Within DD-PBE0 on HSE06 geometries, the Sn_{Hf}-N_{i} complex in monoclinic hafnium oxide (charge +2, spin 1/2, about C1 symmetry, nucleus: Hf with 7 O at 2.06 to 2.27 Å and 1 N at 2.38 Å, 2.38 Å from the atom with the most spin) is found to have a Voronoi atomic spin population ρ of -0.007 electrons.
Ni_{Si} in 3C-silicon carbide (3C polytype, charge +1, spin 1/2, about C3v symmetry, nucleus: C with 3 Si at 1.89 to 1.91 Å and 1 Ni at 1.93 Å, 1.93 Å from the atom with the most spin, mean of 3 alike) was studied in r2SCAN on HSE06 geometries, where its Voronoi atomic spin population ρ equals 0.028 electrons.